defect complex of an oxygen vacancy and an added nitrogen atom near the a-HfO2/a-In2O3 heterointerface, a-HfO2 side of interface 1, d = 5.4 Å
functional: hybrid DFT (HSE06)
remark: one site in one model
total spin magnetisation in charge state -1: 0.00 μB
nearest-neighbour distance of the N atom (N–Hf), q = -1: 1.951 Å
partial charge of the nitrogen atom from intrinsic atomic orbitals, charge state -1: -0.81 e

interstitial H near the a-SiO2/a-InGaZnO4 interface (model 2), z = 4.0 Å into a-SiO2 (z = 0 at interface 2), nearest bonded atoms 1 O at q = +1 and 1 Si at q = -1
functional: hybrid DFT (HSE06)
remark: one site in one model
total spin magnetisation in charge state 0: 1 μB
partial charge of the hydrogen atom from intrinsic atomic orbitals, charge state 0: 0.01 e
highest Hirshfeld atomic spin density, on H, q = 0: 0.85 μB

interstitial hydrogen near the Si(001)/SiO2 interface (model 3), interface 1, 8.3 Å deep in Si, 2 bonded Si neighbours when charged +1, 1 when charged -1
functional: hybrid DFT (HSE06)
remark: one site in one model
total spin magnetisation in charge state 0: 1 μB
nearest-neighbour distance of the H atom (H–Si), q = 0: 1.61 Å
partial charge of the hydrogen atom from intrinsic atomic orbitals, charge state 0: -0.11 e
highest Hirshfeld atomic spin density, on Si, q = 0: 0.19 μB

Si4O5N2/Si(001) interface with a nearby nitrogen vacancy, site in the amorphous Si4O5N2 film, 2.1 Å off interface 1, CN = 3 (Si)
functional: hybrid DFT (HSE06)
remark: one site in one model
total spin magnetisation in charge state -1: 0.00 μB
d_min(Si–Si) across the vacancy, q = -1: 2.47 Å

O vacancy near the SiO2/4H-SiC interface on the polar basal-plane faces, depth 3.4 Å in a-SiO2 from interface 1, on Si-face 4H-SiC (0001), site with 2 Si bonds
functional: hybrid DFT (HSE06)
remark: one site in one model
total spin magnetisation in charge state +1: 1 μB
d_min(Si–Si) across the vacancy, q = +1: 4.52 Å
highest Hirshfeld atomic spin density, on Si, q = +1: 0.67 μB

interstitial oxygen near the interface between amorphous HfO2 and the underlying amorphous In3GaZn2O8, at a depth of 2.8 Å in amorphous HfO2 from interface 1, bonded to 3 Hf + 1 O for q = +2 and to 3 Hf for q = -2
functional: hybrid DFT (HSE06)
remark: one site in one model; the defect moves or rebonds away from this site
total spin magnetisation in charge state -2: 0.00 μB
nearest-neighbour distance of the O atom (O–Hf), q = -2: 2.076 Å
partial charge of the oxygen atom from intrinsic atomic orbitals, charge state -2: -0.80 e

Fe interstitial inside the layer of free-standing monolayer 2H-WS2
functional: hybrid DFT (HSE06)
remark: the same atoms are lower as another defect; such sites, shapes and spins missed their lab check
spin magnetic moment per supercell, charge state +2: 2 μB
d(Fe–W) to the nearest neighbour at q = +2: 2.24 Å
Bader (QTAIM) charge of the Fe atom, q = +2: 0.49 e
spin magnetic moment per supercell, charge state +1: 3 μB
d(Fe–W) to the nearest neighbour at q = +1: 2.22 Å
Bader (QTAIM) charge of the Fe atom, q = +1: 0.49 e

an O vacancy near the interface of amorphous Al2O3 on amorphous InGa3Zn2O8, 4.2 Å into the amorphous Al2O3 from interface 1, at a site bonded to 4 Al
functional: hybrid DFT (HSE06)
remark: one site in one model
total spin magnetisation in charge state +1: 1 μB
d_min(Al–Al) across the vacancy, q = +1: 3.04 Å
highest Hirshfeld atomic spin density, on Al, q = +1: 0.35 μB

V_O near the a-Al2O3/a-InGaZnO4 interface, interface 1, depth 1.2 Å into a-Al2O3, CN(Al) = 2, CN(Ga) = 1
functional: hybrid DFT (HSE06)
remark: one site in one model
total spin magnetisation in charge state +1: 1 μB
shortest Al-Ga internuclear distance across the vacancy with the defect in charge state +1: 2.98 Å
highest Hirshfeld atomic spin density, on Ga, q = +1: 0.43 μB

rhenium atom replacing sulfur in a free-standing 2H-MoS$_{2}$ monolayer
functional: hybrid DFT (HSE06)
remark: such sites, shapes and spins missed their lab check
spin magnetic moment per supercell, charge state +1: 2 μB
d(Re–Mo) to the nearest neighbour at q = +1: 2.46 Å
Bader (QTAIM) charge of the Re atom, q = +1: 0.33 e
spin magnetic moment per supercell, charge state 0: 3 μB
d(Re–Mo) to the nearest neighbour at q = 0: 2.64 Å
Bader (QTAIM) charge of the Re atom, q = 0: 0.28 e

N on Se's site beside a vacancy of Se across the layer in free-standing monolayer 2H-WSe2
functional: hybrid DFT (HSE06)
remark: such sites, shapes and spins missed their lab check
spin magnetic moment per supercell, charge state -1: 2 μB
d(N–W) to the nearest neighbour at q = -1: 1.95 Å
Bader (QTAIM) charge of the N atom, q = -1: -1.45 e

a Ga dangling bond (backed by three N) near the interface of SiO2 on GaN(1-100), 0.7 Å into the GaN from interface 2
functional: hybrid DFT (HSE06)
remark: one site in one model
total spin magnetisation in charge state -1: 0.00 μB
nearest-neighbour distance of the Ga atom (Ga–N), q = -1: 2.194 Å
partial charge of the gallium atom from intrinsic atomic orbitals, charge state -1: 0.27 e

Ga vacancy near the interface of Al2O3 on GaN(0001), depth 6.1 Å in GaN, interface 1 = Ga-polar (0001) GaN meeting Al2O3, 4 N nearest neighbours
functional: hybrid DFT (HSE06)
remark: one site in one model
total spin magnetisation in charge state -3: 0.00 μB
d_min(N–N) across the vacancy, q = -3: 3.49 Å

adjacent V_Mo + H_ads pair (substitutional vanadium plus adatom) in freestanding 1L-MoTe2 (2H)
functional: hybrid DFT (HSE06)
remark: the same atoms are lower as another defect; may be a broken-symmetry spin state; such sites, shapes and spins missed their lab check
spin magnetic moment per supercell, charge state 0: 0.0 μB
spin magnetic moment per supercell, charge state -1: 1 μB
spin magnetic moment per supercell, charge state -2: 2 μB

near-interface N vacancy in SiO2/Si3N4, site in the amorphous Si3N4 film, 6.2 Å off interface 2, CN = 3 (Si)
functional: hybrid DFT (HSE06)
remark: one site in one model
total spin magnetisation in charge state -2: 1 μB
d_min(Si–Si) across the vacancy, q = -2: 2.71 Å
highest Hirshfeld atomic spin density, on Si, q = -2: 0.42 μB

N-site OH substitutional in a freestanding hexagonal BN sheet
functional: hybrid DFT (HSE06)
remark: such sites, shapes and spins missed their lab check
spin magnetic moment per supercell, charge state +2: 0.0 μB
spin magnetic moment per supercell, charge state +1: 1 μB
spin magnetic moment per supercell, charge state 0: 0.0 μB

oxygen vacancy after N addition in the near-interface region of Al2O3 (amorphous) on In2O3(001) (bixbyite), a-Al2O3 side of interface 1, d = 5.2 Å
functional: hybrid DFT (HSE06)
remark: one site in one model
total spin magnetisation in charge state 0: 1 μB
nearest-neighbour distance of the N atom (N–Al), q = 0: 1.865 Å
partial charge of the nitrogen atom from intrinsic atomic orbitals, charge state 0: -0.75 e
highest Hirshfeld atomic spin density, on N, q = 0: 0.75 μB

Rh_Mo in free-standing monolayer 2H-MoSe2
functional: hybrid DFT (HSE06)
remark: the spin is unsure; such sites, shapes and spins missed their lab check
spin magnetic moment per supercell, charge state +1: 0.0 μB

atomic nitrogen (one atom) on free-standing pristine ML 1H-MoS2, at the transition state for permeation
functional: rev-vdW-DF2 on r2SCAN+rVV10 geometries
remark: bonds of the sheet break open
total spin moment Ms: 1 μB

an O vacancy with added N near the interface of amorphous HfO2 on amorphous InGaZn4O7, 0.2 Å into the amorphous HfO2 from interface 1
functional: hybrid DFT (HSE06)
remark: one site in one model
total spin magnetisation in charge state +2: 1 μB
nearest-neighbour distance of the N atom (N–O), q = +2: 1.366 Å
partial charge of the nitrogen atom from intrinsic atomic orbitals, charge state +2: -0.51 e
highest Hirshfeld atomic spin density, on N, q = +2: 0.59 μB

an O vacancy near the interface of HfO2/SiO2 on Si0.75Ge0.25(001) strained to Si, 2.2 Å into the amorphous SiO2 from interface 1, the upper (001) face of Si0.75Ge0.25 against SiO2, at a site bonded to 2 Si
functional: hybrid DFT (HSE06)
remark: one site in one model
total spin magnetisation in charge state 0: 0.00 μB
d_min(Si–Si) across the vacancy, q = 0: 2.51 Å

V_O near the a-Al2O3/a-InGaZn4O7 interface, interface 1, depth 0.7 Å into a-Al2O3, CN(Al) = 2, CN(Zn) = 1
functional: hybrid DFT (HSE06)
remark: one site in one model
total spin magnetisation in charge state +2: 0.00 μB
shortest Al-Zn internuclear distance across the vacancy with the defect in charge state +2: 4.32 Å

near-interface V_O, amorphous HfO2 on 1L WS2, site in the amorphous HfO2 film, 3.2 Å off interface 1, CN = 3 (Hf)
functional: HSE06+D3(BJ)
remark: one site in one model
total spin magnetisation in charge state +1: 1 μB
d_min(Hf–Hf) across the vacancy, q = +1: 3.31 Å
highest Hirshfeld atomic spin density, on Hf, q = +1: 0.35 μB

free-standing puckered GeS ML with Ga at one Ge site
functional: hybrid DFT (HSE06)
remark: such sites, shapes and spins missed their lab check
spin magnetic moment per supercell, charge state +1: 0.0 μB
d(Ga–S) to the nearest neighbour at q = +1: 2.21 Å
Bader (QTAIM) charge of the Ga atom, q = +1: 1.29 e
spin magnetic moment per supercell, charge state 0: 1 μB
d(Ga–S) to the nearest neighbour at q = 0: 2.36 Å
Bader (QTAIM) charge of the Ga atom, q = 0: 0.94 e